DFT results

Q: What does HISS give for S$_{O}$ in monoclinic HfO$_{2}$ (P2$_{1}$/c) (on the O site with 3 Hf neighbours at a mean 2.08 Å, net spin 1 μB at charge +5 and 0 μB at charge +4) (remark: it has rearranged away from the named sites; one charge is never the lowest (negative U); the same atoms are lower as another defect; an unsure charge correction; the host also self-traps holes; such barriers missed their lab check, and real ones can be far lower)?
A: The classical hole capture barrier at charge +4 from the configuration coordinate diagram is 0.12 eV and the nonradiative hole capture barrier in the Marcus approximation, charge state +4 before capture is 0.09 eV.